First-principles data

reactant complex of the protolysis reaction MoO2I2 + (CH3)2NNH2 → MoO2(CH3N(CH3)NH)I + HI in the gas phase, total electron spin 0 | ωB97M-V//ωB97X-D3(BJ) (remark: not checked against measurements) | enthalpy at 298 K relative to the separated reactants: -76.7 kJ/mol
B<sub>4</sub>C in No. 8, Au<sub>i</sub>, optimal growth conditions for doping, Au at 0 eV on a chemical-potential scale where the pure element is 0 | r2SCAN with HSE06 band edges (remark: a lower state may be missing; an unsure finite-size correction; not checked against measurements) | formation energy with Fermi level at valence band top (charge +3): 7.02 eV | formation energy with Fermi level at valence band top (charge +2): 6.76 eV | formation energy with Fermi level at valence band top (charge -4): 21.50 eV
substitutional W on an Ga site with added H near the amorphous HfO<sub>2</sub>/amorphous InGaZnO<sub>4</sub> interface, in the amorphous InGaZnO<sub>4</sub>, 1.4 Å away from interface 1 | DFT-HSE06 (remark: one site in one model; a metastable level; the glass itself may hold the carrier; includes a wider rearrangement of the stack; not checked against measurements) | transition level above valence band of amorphous InGaZnO4 (+3/+2): 2.54 eV
w-AlN, P<sub>N</sub>, μ<sub>tot</sub>(q = +2) = 0 μB, μ<sub>tot</sub>(q = +1) = 1 μB, q = +2 in a metastable atomic configuration | DFT-r2SCAN (remark: one charge would lose its carrier to a band; one vibration describes it poorly; such barriers missed their lab check, and real ones can be far lower) | classical capture barrier from the configuration-coordinate curves (electron capture at charge +2): 1.81 eV | classical capture barrier from the configuration-coordinate curves (hole capture at charge +1): 0.66 eV